Calculated properties

monoclinic zirconium(IV) oxide in P21/c, monoclinic, tellurium on the oxygen site, charge -1, spin 1/2, on the O site with 3 Zr at a mean 2.09 Å, about C1 symmetry, nucleus: Zr with 7 O at 2.04 to 2.30 Å, 3.07 Å from the atom with the most spin by PBEsol on HSE06 geometries (remark: hardly checked against measurements for such a metal; the orbital term is left out, and may be large; the isotropic part lacks core polarization) → axial hyperfine parameter b of ⁹¹Zr (defined by A∥ = a + 2b) -6.30 MHz
ordered Hf0.5Zr0.5O2 in Pc, monoclinic, tungsten–lanthanum defect pair (W_Hf–La_Zr), polar orthorhombic phase, Hf and Zr in alternate (001) planes, charge -2, spin 3/2, about C1 symmetry, nucleus: Zr with 7 O at 2.05 to 2.25 Å, 3.38 Å from the atom with the most spin by PBEsol on HSE06 geometries (remark: hardly checked against measurements for such a metal; the isotropic part lacks core polarization) → axial hyperfine parameter b of ⁹¹Zr (defined by A∥ = a + 2b) 0.27 MHz